When valence-band holes in barium bismuth aluminum oxide (Ba₂BiAlO₆) (Fm3̄m, cubic) is calculated with r2SCAN + SOC (remark: The undoped crystal's own electrons and holes change the coefficient by 10 μV/K or more up to 10¹⁸ per cm³ at 300 K, up to 10²⁰ at 600 K and up to 10²⁰ at 900 K, and the second set's often at heavier doping and lower temperature too. Those values, of which some even have their sign reversed, hang on the gap, and on giving electrons and holes the same relaxation time. r2SCAN usually makes a gap too narrow. HSE06 gives these bands a gap of 1.24 eV), the Seebeck coefficient S at T = 900 K and doping concentration 1e+18 cm⁻³ is -122 uV/K, the Seebeck coefficient S at T = 900 K and doping concentration 1e+19 cm⁻³ is -97 uV/K, the Seebeck coefficient S at T = 900 K and doping concentration 1e+20 cm⁻³ is 248 uV/K and the Seebeck coefficient S at T = 900 K and doping concentration 1e+21 cm⁻³ is 243 uV/K.

When mobile electrons in Ga2 Mg1 O6 Te1 (C2/c, monoclinic) is calculated with r2SCAN + SOC, the Seebeck coefficient S at T = 900 K and doping concentration 1e+18 cm⁻³ is -670 uV/K, the Seebeck coefficient S at T = 900 K and doping concentration 1e+19 cm⁻³ is -472 uV/K, the Seebeck coefficient S at T = 900 K and doping concentration 1e+20 cm⁻³ is -276 uV/K and the Seebeck coefficient S at T = 900 K and doping concentration 1e+21 cm⁻³ is -97 uV/K.

When mobile electrons in Pb₂O(CO₃) (dilead oxycarbonate) (P2₁2₁2₁, orthorhombic) is calculated with r2SCAN + SOC, the Seebeck coefficient S at T = 900 K and doping concentration 1e+18 cm⁻³ is -740 uV/K, the Seebeck coefficient S at T = 900 K and doping concentration 1e+19 cm⁻³ is -541 uV/K, the Seebeck coefficient S at T = 900 K and doping concentration 1e+20 cm⁻³ is -344 uV/K and the Seebeck coefficient S at T = 900 K and doping concentration 1e+21 cm⁻³ is -151 uV/K.

We ran r2SCAN + SOC on valence-band holes in SiS₂ (silicon disulfide) (P2₁/c, monoclinic) and found that its Seebeck coefficient S at T = 900 K and doping concentration 1e+18 cm⁻³ is 811 uV/K, its Seebeck coefficient S at T = 900 K and doping concentration 1e+19 cm⁻³ is 613 uV/K, its Seebeck coefficient S at T = 900 K and doping concentration 1e+20 cm⁻³ is 414 uV/K and its Seebeck coefficient S at T = 900 K and doping concentration 1e+21 cm⁻³ is 216 uV/K.

When mobile electrons in intermetallic WAl₅ (P6₃22, hexagonal) is calculated with r2SCAN + SOC (remark: The undoped crystal's own electrons and holes change the coefficient by 10 μV/K or more up to 10²¹ per cm³ at 300 K, up to 10²¹ at 600 K and up to 10²¹ at 900 K, and the second set's often at heavier doping and lower temperature too. Those values hang on the overlap, and on giving electrons and holes the same relaxation time. HSE06 gives these bands no gap), the Seebeck coefficient S at T = 900 K and doping concentration 1e+18 cm⁻³ is -5 uV/K, the Seebeck coefficient S at T = 900 K and doping concentration 1e+19 cm⁻³ is -5 uV/K, the Seebeck coefficient S at T = 900 K and doping concentration 1e+20 cm⁻³ is -5 uV/K and the Seebeck coefficient S at T = 900 K and doping concentration 1e+21 cm⁻³ is -4 uV/K.

We ran r2SCAN + SOC on valence-band holes in rubidium copper vanadium sulfide (RbCu₂VS₄) (Ama2, orthorhombic) (remark: The undoped crystal's own electrons and holes change the coefficient by 10 μV/K or more up to 10¹⁸ per cm³ at 900 K, and the second set's often at heavier doping and lower temperature too. Those values hang on the gap, and on giving electrons and holes the same relaxation time. r2SCAN usually makes a gap too narrow. HSE06 gives these bands a gap of 2.13 eV) and found that its Seebeck coefficient S at T = 900 K and doping concentration 1e+18 cm⁻³ is 709 uV/K, its Seebeck coefficient S at T = 900 K and doping concentration 1e+19 cm⁻³ is 597 uV/K, its Seebeck coefficient S at T = 900 K and doping concentration 1e+20 cm⁻³ is 400 uV/K and its Seebeck coefficient S at T = 900 K and doping concentration 1e+21 cm⁻³ is 203 uV/K.

When mobile electrons in Zn(NO₃)₂·2H₂O (P2₁/c, monoclinic) is calculated with HSE06 + SOC (remark: The electrons are so heavy that they may hop rather than move in bands, which the calculation assumes), the Seebeck coefficient S at T = 900 K and doping concentration 1e+18 cm⁻³ is -821 uV/K, the Seebeck coefficient S at T = 900 K and doping concentration 1e+19 cm⁻³ is -622 uV/K, the Seebeck coefficient S at T = 900 K and doping concentration 1e+20 cm⁻³ is -424 uV/K and the Seebeck coefficient S at T = 900 K and doping concentration 1e+21 cm⁻³ is -223 uV/K.

We ran r2SCAN + SOC on valence-band holes in As1 Ba1 Ca1 Mg1 P1 (Cmc2₁, orthorhombic) (remark: The undoped crystal's own electrons and holes change the coefficient by 10 μV/K or more up to 10¹⁸ per cm³ at 900 K, and the second set's often at heavier doping and lower temperature too. Those values hang on the gap, and on giving electrons and holes the same relaxation time. r2SCAN usually makes a gap too narrow. HSE06 gives these bands a gap of 1.29 eV) and found that its Seebeck coefficient S at T = 900 K and doping concentration 1e+18 cm⁻³ is 594 uV/K, its Seebeck coefficient S at T = 900 K and doping concentration 1e+19 cm⁻³ is 421 uV/K, its Seebeck coefficient S at T = 900 K and doping concentration 1e+20 cm⁻³ is 234 uV/K and its Seebeck coefficient S at T = 900 K and doping concentration 1e+21 cm⁻³ is 90 uV/K.

When valence-band holes in As3 In5 S3 (Pmm2, orthorhombic) is calculated with r2SCAN + SOC (remark: The undoped crystal's own electrons and holes change the coefficient by 10 μV/K or more up to 10¹⁸ per cm³ at 900 K, and the second set's often at heavier doping and lower temperature too. Those values hang on the gap, and on giving electrons and holes the same relaxation time. r2SCAN usually makes a gap too narrow. HSE06 gives these bands a gap of 0.98 eV), the Seebeck coefficient S at T = 900 K and doping concentration 1e+18 cm⁻³ is 290 uV/K, the Seebeck coefficient S at T = 900 K and doping concentration 1e+19 cm⁻³ is 359 uV/K, the Seebeck coefficient S at T = 900 K and doping concentration 1e+20 cm⁻³ is 178 uV/K and the Seebeck coefficient S at T = 900 K and doping concentration 1e+21 cm⁻³ is 81 uV/K.

We ran HSE06 + SOC on mobile electrons in RbAuCl₄ (rubidium tetrachloroaurate) (C2/c, monoclinic) (remark: The electrons are so heavy that they may hop rather than move in bands, which the calculation assumes) and found that its Seebeck coefficient S at T = 900 K and doping concentration 1e+18 cm⁻³ is -805 uV/K, its Seebeck coefficient S at T = 900 K and doping concentration 1e+19 cm⁻³ is -606 uV/K, its Seebeck coefficient S at T = 900 K and doping concentration 1e+20 cm⁻³ is -407 uV/K and its Seebeck coefficient S at T = 900 K and doping concentration 1e+21 cm⁻³ is -203 uV/K.

When holes in Ca3WO6 (P21/c) is calculated with HSE06 + SOC (remark: The holes are so heavy that they may hop rather than move in bands, which the calculation assumes), the Seebeck coefficient S at T = 900 K and doping concentration 1e+18 cm⁻³ is 860 uV/K, the Seebeck coefficient S at T = 900 K and doping concentration 1e+19 cm⁻³ is 662 uV/K, the Seebeck coefficient S at T = 900 K and doping concentration 1e+20 cm⁻³ is 464 uV/K and the Seebeck coefficient S at T = 900 K and doping concentration 1e+21 cm⁻³ is 264 uV/K.

We ran HSE06 + SOC on holes in GeSiS4 (I-4) and found that its Seebeck coefficient S at T = 900 K and doping concentration 1e+18 cm⁻³ is 832 uV/K, its Seebeck coefficient S at T = 900 K and doping concentration 1e+19 cm⁻³ is 633 uV/K, its Seebeck coefficient S at T = 900 K and doping concentration 1e+20 cm⁻³ is 435 uV/K and its Seebeck coefficient S at T = 900 K and doping concentration 1e+21 cm⁻³ is 240 uV/K.